DFT results

| formula | space group | system | method | lattice strain perpendicular to the (11-20) planes [%] |
|---|---|---|---|---|
| ordered MgS$_{0.5}$Te$_{0.5}$ | P3m1, No. 156 | +1% (11-20) biaxial strain | GGA-PBEsol | -1.002 |
| Fe$_7$Ge$_4$ | P-6m2, No. 187 | +1% (11-20) biaxial strain | GGA-PBE | -0.804 |